Simulation summary

crystal	symmetry	experiment	method	remark	density ρ [g cm⁻³]
MgC2O4·2H2O	Fddd	-	r2SCAN+rVV10	-	1.95
ZnGaAl3	P21/m	-	r²SCAN	elastically unstable	4.38
KBa2UO5	Immm	-	r2SCAN+U	-	5.91
ordered CoRh2Ga0.5Al0.5	P4/mmm	-	r²SCAN	-	9.93
BaAgGa2Sn	Imm2	-	r²SCAN	-	6.72
ordered HgTe0.2S0.8	P3m1	-	r2SCAN+rVV10	-	7.66
tetragonal BaTiO3	-	density = 6.02 g/cm³ (tetragonal, calculated from crystal structure)	r²SCAN	-	5.97
Al2SnS4	Cccm	-	r²SCAN	-	3.14
ordered BaIn3.5Ga0.5	P-4m2	-	r²SCAN	-	6.47
Y2Cu4P5	I4/mmm	-	r²SCAN	-	5.54
LiNd2Si2	P4/mbm	-	r²SCAN	-	4.88
Sr2PtScO6	C2/m	-	r²SCAN	-	6.65
Mg2Pd6P	Immm	-	r²SCAN	elastically unstable	8.30
BaAu2Sn2	P4/nmm	-	r²SCAN	-	9.70
BaIn2Ga	Amm2	-	r²SCAN	elastically unstable	6.33
In2ZrF6	C2/m	-	r2SCAN+rVV10	-	4.41